Computed values

r²SCAN gives the fluorine-on-oxygen substitutional defect in amorphous indium-gallium-zinc oxide (In:Ga:Zn molar ratio of 3:1:2) (replacing O that was bonded to In at 2.10, 2.18, 2.21 and 2.27 Å, Fermi energy at the conduction band edge, with respect to ½F$_{2}$ and ½O$_{2}$) (remark: a learned potential made the glass; not checked against measurements; one site in one model; in a larger cell the conduction band may take its electrons; includes a lasting rearrangement of the glass) a formation energy (charge -1) of 1.50 eV.

PBE0-D3(BJ)/SMD//B3LYP-D4 with no outer waters gives the aqueous equilibrium [Ti(OH)4(H2O)2] + C6H13NO4 ⇌ [Ti(C6H11NO4)(OH)2] + 4 H2O (ligand, in any protonation state: bicinate) (remark: not checked against measurements, and ωB97M-V/SMD's mean absolute error on binding constants is 8.1 log units) a log10 of the equilibrium constant at 25 °C of 14.3.

r²SCAN gives an O atom (bonded to 1 In, 1 Ga and 1 Zn; 3.26 Å from the defect) at interstitial H (charge +1; as a hydroxyl; nearest metals Zn at 2.3 Å, Zn at 2.5 Å, In at 2.5 Å, In at 2.6 Å and In at 2.8 Å) in amorphous InGaZnO4 (remark: not checked against measurements; a learned potential made the glass; without the cell's charged background, about 0.2 eV higher per unit of positive charge; with the core hole its sign may differ) an initial-state O 1s binding-energy shift (relative to its element's mean in the defect-free film) of -0.56 eV and an initial-state O 1s binding-energy shift (relative to the same atom without the defect) of 0.17 eV.

PBE0-D3(BJ)//ωB97X-D3(BJ) predicts that gaseous CoI(CO)3 (name: tricarbonyliodocobalt) (remark: a ground state's spin is unsure) has an electronic energy of the singlet relative to the triplet of 0.38 eV.

HSE06 on r2SCAN geometries gives an H atom (neighbours Ga at 1.60 Å (which has 3 O), Zn at 1.85 Å (3 O); nearest O at 2.64 and 2.65 Å) at an O vacancy holding two H (charge +1; as one H on metal and a hydroxyl; the missing O was bonded to 2 Ga and 2 Zn; nearest metals Zn at 1.7 Å, Ga at 1.9 Å, Ga at 2.3 Å, Zn at 2.5 Å and Ga at 3.4 Å) in amorphous mixed oxide of indium, gallium and zinc in the atomic proportions 1:3:2 (remark: not checked against measurements; a learned potential made the glass; it may ionize in a larger cell; this form is never the stable one in HSE06) an isotropic ¹H hyperfine coupling of 39.7 MHz, a principal ¹H hyperfine value (smallest in size) of 30.7 MHz, a principal ¹H hyperfine value (middle in size) of 32.1 MHz and a principal ¹H hyperfine value (largest in size) of 56.3 MHz.

CCSD(T)//ωB97X-D3(BJ) predicts that gaseous RuO2H (name: hydridodioxoruthenium) (remark: not checked against measurements) has an adiabatic ionization energy (the cation is rearranged) of 9.18 eV, a vertical electron affinity of 2.55 eV, an adiabatic electron affinity of 2.89 eV and an anion vertical detachment energy of 2.84 eV.

r2SCAN on HSE06 geometries predicts that the vacancy-H pair (V$_{N}$–H$_{i}$) in 2H-AlN (charge +1, spin 1/2, about C1 symmetry, nucleus: N with 4 Al at 1.85 to 1.90 Å, 1.85 Å from the atom with the most spin, mean of 2 alike) (remark: this charge is never the stable one) has a net spin on the atom (in its Voronoi cell) of 0.042 electrons.

RPBE//r2SCAN+rVV10 predicts that the reaction Li(CO)* + F* → Li vacancy + LiF(CO)(g) at a top Li atom (originally bonded to 5 F) on LiF(100) (1.18 nm² cell) (remark: not checked against measurements) has a desorption energy of the etch product of 2.88 eV.

ωB97M-V without VV10//ωB97X-D3(BJ) predicts that gaseous Mo(cod)(CO)3 (name: tricarbonyl(1,5-cyclooctadiene)molybdenum) (remark: not checked against measurements) has a mean static electronic polarizability of 27.3 Å³.

RPBE at r2SCAN's lattice gives the P-H pair (P$_{Si}$–H$_{i}$) in HfSiO$_{4}$ (I4$_{1}$/amd) (charge state -2, C1 symmetry) (remark: the structure may be metastable in r2SCAN) a bond length H-Si (the shortest at the defect) of 1.567 Å and a mean distance from P to 3 O neighbours (for the defect's P) of 1.593 Å.

scalar-relativistic CCSD(T) gives an isolated pair of neutral Ga and W atoms (lowest electronic state found, relative to the separate atoms) (remark: not checked against measurements; lacks spin-orbit coupling, which matters here) an interaction energy (1.8 Å apart) of 4.113 eV, an interaction energy (2 Å apart) of 0.591 eV, an interaction energy (2.2 Å apart) of -1.251 eV and an interaction energy (2.4 Å apart) of -2.012 eV.

PBEsol ΔSCF on r2SCAN+rVV10 geometries predicts that an O atom (in C6H15HfO3; bonded to C and Hf; one of 2 alike) of the adsorbed product of the step O-Hf(OiPr)3* + H2O → O-Hf(OH)(OiPr)2* + iPrOH (earlier: Hf(OiPr)4 monomer binds at O-H and loses OiPr as iPrOH) on hydroxylated α-cristobalite SiO$_{2}$(101) (single silanols, 4.9 OH/nm²) (coverage = 0.61/nm2) (remark: not checked against measurements; the product may have lower forms) has a core-level O 1s binding-energy shift (relative to O bonded to C and Hf in gaseous Hf(OiPr)4) of 0.43 eV.

DFT-LDA predicts that a bilayer of GaSe-type Ga2SSe (Se-Ga-Ga-S from the bottom) on H-MoTe2 sliding from AbA BccB to AbA CaaC stacking (stacking notation starts at the bottom, capitals mark anions, common in-plane lattice imposed on the layers) (remark: not checked against measurements; the LDA lacks long-range dispersion) has an interlayer binding energy (in AbA BccB stacking) of 11.37 meV/Å².

rev-vdW-DF2//r2SCAN+rVV10 predicts that the etch step (*N)2(*NH)SiH + HF(g) + H2O(g) → (*N)2(*NH)SiF + H2(g) + H2O(g) (HF replacing H, with H2O as the proton's relay) on (0001) face of beta-Si$_{3}$N$_{4}$ carrying 6.0 NH$_{2}$ and 6.0 NH groups per square nanometer (simulation cell of 1.50 nm²) (remark: r2SCAN+rVV10 missed its lab check on barriers; a higher saddle may lie on the way) has an activation barrier (from the adsorbed state) of 1.84 eV, a transition-state energy (relative to the separated reactants) of 0.62 eV and a reverse barrier (from the adsorbed products) of 2.60 eV.

transition-state theory on HSE06-D3(BJ)//r2SCAN+rVV10 gives the reaction Ge-H* + HfCl4 → Ge-Cl* + HfHCl3 (ligand's swap with surface hydrogen) on H-passivated Ge(100)-(2×1), each dimer atom bonded to one H (A = 1.28 nm² per surface cell) (remark: not checked against measurements; the products lie above the transition state) a log10 of the rate of crossing the barrier in s⁻¹ (from the gas at 1 Torr, per free site, 100 °C) of -5.9, a log10 of the rate of crossing the barrier in s⁻¹ (from the gas at 1 Torr, per free site, 200 °C) of -4.5, a log10 of the rate of crossing the barrier in s⁻¹ (from the gas at 1 Torr, per free site, 300 °C) of -3.5, a log10 of the rate of crossing the barrier in s⁻¹ (from the gas at 1 Torr, per free site, 400 °C) of -2.8, a log10 of the rate constant of crossing the barrier in s⁻¹ (from the adsorbed state, 100 °C) of -4.2 and a log10 of the rate constant of crossing the barrier in s⁻¹ (from the adsorbed state, 200 °C) of -0.7.

r2SCAN with semicore states predicts that an O atom (bonded to 1 In, 2 Ga and 1 Zn at 1.91 to 2.62 Å) in amorphous mixed oxide of indium, gallium and zinc in the atomic proportions 2:1:1 (no defects, quench #6) (remark: such values missed their lab check; a learned potential made the glass) has a quadrupole coupling C_Q of ¹⁷O of 2.86 MHz.

LC-ωPBE-D3(BJ)/SMD//B3LYP-D4 gives the aqueous oxidation of the Si-Sb bond of SiH2(OH)-SbH2 (a cluster model of antimony-doped silicon) by peracetic acid (stepwise oxidative pathway, 1 M etchant, 3 added explicit waters) (remark: this method missed its lab check; B3LYP-D4 and ωB97M-V disagree, so the saddle may be misplaced) a Gibbs energy barrier at 25 °C (largest rise from the reactants or any minimum reached first) of 105.4 kJ/mol and a log10 of the Eyring rate per bond in s⁻¹ (25 °C, 1 mol/L of etchant) of -5.7.

LAK ΔSCF on r2SCAN geometries gives a Ga atom (neighbours O at 1.86, 1.94, 1.97 and 2.14 Å; H at 1.61 Å; nearest metal Ga at 2.94 Å; 1.61 Å from the defect) at an O vacancy holding one H (charge +1; as H on metal; the missing O was bonded to 3 Ga; nearest metals Ga at 1.9 Å, Ga at 2.3 Å, Ga at 2.3 Å, Zn at 2.5 Å and Ga at 3.4 Å) in amorphous In-Ga-Zn oxide (In:Ga:Zn = 1:2:1) (remark: not checked against measurements; a learned potential made the glass; without the cell's charged background, about 0.2 eV higher per unit of positive charge) a core-level Ga 2p binding-energy shift (relative to its element's mean in the defect-free film) of -0.30 eV.

ωB97M-V//ωB97X-D3(BJ) predicts that the SnF$_{3}$(AsH$_{3}$) + F⁻ channel of DEA to gaseous SnF$_{4}$(AsH$_{3}$) (remark: not checked against measurements) has a thermochemical threshold energy at 0 K of 1.28 eV.

PBEsol on rescaled r2SCAN geometries predicts that a H interstitial in Au (Fm-3m) (p(H$_{2}$) = 1 bar, compound formation neglected) has a log10 of the solubility in H atoms per host atom (100 °C) of -11.9, a log10 of the solubility in H atoms per host atom (400 °C) of -7.7 and a log10 of the solubility in H atoms per host atom (800 °C) of -5.6.

RPBE//r2SCAN+rVV10 predicts that the reaction Cl(surface) + HF(g) → F(surface) + HCl(g) on silicon (100)-(2×1) with a single chlorine on each dimer atom, after 1.7 Cl per nm² are replaced by fluorine (surface area of 1.18 nm² per cell) (remark: r2SCAN+rVV10 missed its lab check on metals) has a mean reaction energy (from zero up to this coverage) of -0.27 eV and a mean reaction energy (from 0.8 per nm² up to this coverage) of -0.27 eV.

r2SCAN+rVV10//rev-vdW-DF2 predicts that the reaction Nb(N(CH3)2)5* → Nb(CH3NCH2)(N(CH3)2)4* + H* on Si-terminated NbSi2(10-12) (remark: this method puts whole depositions too far uphill) has a reaction energy (each species adsorbed separately) of -1.14 eV.

r2SCAN + Boltzmann transport with a constant mean free path gives TiRhSi (Pnma) (r²SCAN geometry, b < a < c setting) (remark: not checked against measurements) a transverse orbital magnetoresistance Δρ/ρ (averaged over three axes, with field times mean free path at 100 T nm) of 1.3 %, a transverse orbital magnetoresistance Δρ/ρ (averaged over three axes, with field times mean free path at 1000 T nm) of 35 %, a longitudinal orbital magnetoresistance Δρ/ρ (averaged over three axes, with field times mean free path at 100 T nm) of 0.76 % and a longitudinal orbital magnetoresistance Δρ/ρ (averaged over three axes, with field times mean free path at 1000 T nm) of 17 %.

transition-state theory on rev-vdW-DF2//r2SCAN+rVV10 (no better than guessing on published processes) gives the initial uptake of tricarbonyl(trimethylenemethane)ruthenium after the inhibitor N,N-dimethylaniline (100 Pa; a layer with a one-molecule gap in each cell wherever it stays) on bare Ru(0001) against SiOCH (modelled by methylated amorphous SiO$_{2}$ with 2.8 Si-CH$_{3}$ and 1.4 OH per nm²) (p$_{precursor}$ = 10 Pa) (remark: this method missed its lab check on sticking probabilities; first steps on ideal surfaces, not a film's selectivity; one patch of a glass that a learned potential made; the slab may have a lower form; this approach missed its lab check on selectivity; uptake on Ru(0001) may be too high; uptake on SiOCH may be too low) a log10 of the uptake rate on Ru(0001) over that on SiOCH (150 °C) of 11.3.

HSE06-D3(BJ)//r2SCAN+rVV10 with a ωB97M-V cluster correction predicts that the reaction SnH2* → Sn* + H2(g) (elimination from an adsorbed fragment; the group's H leaves with one of its own H atoms) bridging neighbouring atoms of two dimers in one row (Ge and Ge) on otherwise H-covered Si(001)-2×1, with its top layer of Ge (2.36 nm² cell) (remark: not checked against measurements) has an activation barrier of 1.83 eV and a reverse barrier (from the adsorbed products) of 1.39 eV.

r2SCAN on PBEsol geometries predicts that random vacancies on the Cu sublattice of CuAl$_{2}$ (I4/mcm) (9% of Cu sites, equivalent to 2.9 per 100 total lattice sites) has a density of states at the Fermi level of 0.33 states/(eV atom).

r2SCAN+rVV10 gives a C atom (bonded to 3 H and N; C-N 1.46 Å; one of 4 alike) of intact adsorbed HfCp(NMe2)3 on Ru(0001), with a quarter layer of O in hcp hollows (2×2) (coverage 0.99 per nm²) a shortest bond length C-H of 1.09 Å, a longest bond length C-H of 1.10 Å and a height above the adsorbate-free surface's top heavy atom of 2.6 Å.

r2SCAN+rVV10 + transition-state theory with a kT/h prefactor predicts that an O vacancy near the SiO$_{2}$/Al$_{0.25}$Ga$_{0.75}$N interface, polar faces of Al$_{0.25}$Ga$_{0.75}$N (1.0 Å into the amorphous SiO2 from interface 1, the metal face, (0001), of Al0.25Ga0.75N against SiO2, total charge 0, reaction: the O vacancy + H2 → 2 H on its cations) (remark: one path at one site in one model; the reactants have a lower arrangement; not checked against measurements) has a log10 of the zero-point-corrected forward rate per second (at 125 °C) of 8.3 and a log10 of the zero-point-corrected forward rate per second (at 400 °C) of 10.4.

PBE0-D3(BJ)//ωB97X-D3(BJ) predicts that the InCl$_{2}$(NH$_{3}$) + Cl⁻ channel of DEA to gaseous InCl$_{3}$(NH$_{3}$) (remark: not checked against measurements) has a thermochemical threshold energy at 0 K of 0.42 eV.

r²SCAN predicts that interstitial Ru in wurtzite GaN (P63mc) (remark: this charge state isn't settled) has a distance from the Ru atom to its nearest neighbour, N (charge 0) of 1.83 Å.

rev-vdW-DF2 predicts that acac(ads) + HCOOH(ads) → Hacac(ads) + HCOO(ads) on Rh(211) (Hacac: acetylacetone (enol), acac: acetylacetonate) (remark: the saddle has no imaginary mode on a rigid slab; the barrier may be too low, as DFT didn't follow the whole path; the saddle is mainly another motion than the bond's breaking) has a O-H distance in the transition state (breaking bond) of 1.51 Å, a O-H distance in the transition state (forming bond) of 1.05 Å, a net Bader charge on the adsorbate in the transition state of -0.75 e and a zero-point correction to the forward barrier of 0.00 eV.

optB88-vdW//rev-vdW-DF2 gives I elimination from adsorbed cyclo[CH(SiI)CHCHCHCH] to adsorbed cyclo[CH(Si)CHCHCHCH] plus adsorbed I on the Si-terminated TaSi$_{2}$(10-12) surface (remark: not checked against measurements; the surface itself rearranges) a reaction energy (each species adsorbed separately) of -0.67 eV.